DFT results

Task: estimate the HSE06, on the structure from r2SCAN+U result for gamma-CuMoO4 (P-1).
Answer: optical dielectric constant 4.39

Q: What does Boltzmann equation in the hybrid HSE06 give for tetragonal CaPbTe2 (P4/mmm, #123) (temperature: 300)?
A: The HSE06-BTE ⟨κ_l⟩ at 300 K is 2.30 W/mK, the smallest eigenvalue of κ_lat (HSE06, phonon BTE, T = 300 K) is 2.24 W/mK, the lattice thermal conductivity anisotropy ratio κ_max/κ_min at 300 K (BTE, HSE06) is 1.08, the mode-averaged relative phonon linewidth ⟨Γ/ω⟩ (HSE06 + BTE, 300 K) is 3.97 % and the coherence (tunnelling) conductivity normalised to total κ_L at 300 K (HSE06 + BTE) is 4.58 %.